First-principles data

r2SCAN+rVV10 run on amorphous SiO2, one Cl2 molecule, at one cell's bottleneck, in a ring of 9 Si and 9 O atoms, centred 2.46 Å from the nearest atom of the undisturbed glass, closest contact Cl to O 2.85 Å (remark: not checked against measurements; a learned potential made the glass) finished: activation energy for permeation, from the gas phase to the top of the easiest path through the glass = 0.17 eV, migration energy Em (deepest site to the peak of the lowest-barrier path across the glass) = 0.75 eV, ΔZPE (permeation barrier) = 0.03 eV